Simulation summary

thorium orthogermanate (ThGeO4) (#88) / derived from HSE06, and from the study of self-trapping (r2SCAN, with the carrier's self-interaction removed) / calculated energy gap minus the level depth of the self-trapped hole polaron: 4.17 eV
CaB2N2H10 (C2) / derived from HSE06, and from the study of self-trapping (r2SCAN+rVV10, with the carrier's self-interaction removed) / calculated energy gap minus the level depth of the self-trapped hole polaron: 2.99 eV
LiBeN (#14) / derived from HSE06, and from the study of self-trapping (r2SCAN, with the carrier's self-interaction removed) / calculated energy gap minus the level depth of the self-trapped hole polaron: 2.91 eV
NH4PbI3 (#62) / derived from HSE06, and from the study of self-trapping (r2SCAN+rVV10, with the carrier's self-interaction removed) / calculated energy gap minus the level depth of the self-trapped hole polaron: 2.19 eV
protactinium(V) oxybromide (PaOBr3) (#12) / derived from HSE06, and from the study of self-trapping (r2SCAN+rVV10, with the carrier's self-interaction removed) / calculated energy gap minus the level depth of the self-trapped hole polaron: 1.73 eV
NH4SnI3 (Pnma) / derived from HSE06, and from the study of self-trapping (r2SCAN+rVV10, with the carrier's self-interaction removed) / calculated energy gap minus the level depth of the self-trapped hole polaron: 1.82 eV
tetragonal BiOBr (P4/nmm) / derived from HSE06, and from the study of self-trapping (r2SCAN+rVV10, with the carrier's self-interaction removed) / calculated energy gap minus the level depth of the self-trapped hole polaron: 1.83 eV
LiWO2(AsO4) (#33) / derived from HSE06, and from the study of self-trapping (r2SCAN, with the carrier's self-interaction removed) / calculated energy gap minus the level depth of the self-trapped hole polaron: 2.58 eV